At the BEEF-vdW, on RPBE's structures level, the (010) surface of Ti5C4N (Cmcm) shows a ΔE_ads of H* (DFT, BEEF-vdW) of -0.09 eV.

According to BEEF-vdW, on RPBE's structures, a (100) slab of Cu3AuZn2 (C2/m) (slab: large) has a ΔE_ads of H* (DFT, BEEF-vdW) of 0.32 eV, a CO adsorption energy (BEEF-vdW) of -0.34 eV and a BEEF-vdW adsorption energy of H relative to that of CO of 0.66 eV.

According to BEEF-vdW, on RPBE's structures, a (001) slab of ZrZnAs2 (Pmmn) (slab: large) has a ΔE_ads of H* (DFT, BEEF-vdW) of 0.41 eV, an OH adsorption energy (BEEF-vdW) of 0.56 eV and a BEEF-vdW adsorption energy of H relative to that of OH of -0.15 eV.

According to BEEF-vdW, on RPBE's structures, a (10-14) slab of TiVN2 (R-3m) (slab: large) (remark: relaxed again into space group C2/c) has a ΔE_ads of H* (DFT, BEEF-vdW) of 0.31 eV.

According to BEEF-vdW, on RPBE's structures, a (001) slab of Nb4Si3P5 (P-42m) (slab: large) has a ΔE_ads of H* (DFT, BEEF-vdW) of -0.28 eV.

At the BEEF-vdW, on RPBE's structures level, a (001) slab of TiNbPt3 (I4mm) (slab: large) shows a ΔE_ads of H* (DFT, BEEF-vdW) of 0.15 eV.

At the BEEF-vdW, on RPBE's structures level, a (001) slab of Ti2CN (Pmma) shows a ΔE_ads of H* (DFT, BEEF-vdW) of 0.62 eV.

At the BEEF-vdW, on RPBE's structures level, a (111) slab of Cu3SbTe4 (P-43m) (slab: large) shows a ΔE_ads of H* (DFT, BEEF-vdW) of 0.14 eV, a CO adsorption energy (BEEF-vdW) of -0.55 eV and a BEEF-vdW adsorption energy of H relative to that of CO of 0.69 eV.

At the BEEF-vdW, on RPBE's structures level, a (110) slab of Pd3PtB2 (P2_1) (slab: large) shows a ΔE_ads of H* (DFT, BEEF-vdW) of -0.27 eV, a ΔE_ads of S* (DFT, BEEF-vdW) of -0.87 eV and a ΔE_H* − ΔE_S* from BEEF-vdW of 0.59 eV.

At the BEEF-vdW, on RPBE's structures level, a (110) slab of VGaGe (Fdd2) (slab: large) shows a ΔE_ads of H* (DFT, BEEF-vdW) of -0.32 eV, a ΔE_ads of N* (DFT, BEEF-vdW) of -1.03 eV and a ΔE_H* − ΔE_N* from BEEF-vdW of 0.71 eV.

According to BEEF-vdW, on RPBE's structures, the (100) surface of Cr5Se8 (C2/m) (slab: large) has a ΔE_ads of H* (DFT, BEEF-vdW) of -0.33 eV, an OH adsorption energy (BEEF-vdW) of 0.66 eV and a BEEF-vdW adsorption energy of H relative to that of OH of -0.99 eV.

According to BEEF-vdW, on RPBE's structures, a (100) slab of Pr12Ni6Tl (Im-3) has a ΔE_ads of H* (DFT, BEEF-vdW) of -0.65 eV, a CO adsorption energy (BEEF-vdW) of -1.84 eV and a BEEF-vdW adsorption energy of H relative to that of CO of 1.20 eV.

According to BEEF-vdW, on RPBE's structures, a (110) slab of rock-salt HfN (Fm-3m) (slab: large) has a ΔE_ads of H* (DFT, BEEF-vdW) of -1.25 eV, a ΔE_ads of N* (DFT, BEEF-vdW) of -1.75 eV and a ΔE_H* − ΔE_N* from BEEF-vdW of 0.50 eV.

According to BEEF-vdW, on RPBE's structures, the (210) surface of Ti3TaSi4 (Pm) (slab: large) has a ΔE_ads of H* (DFT, BEEF-vdW) of -0.02 eV.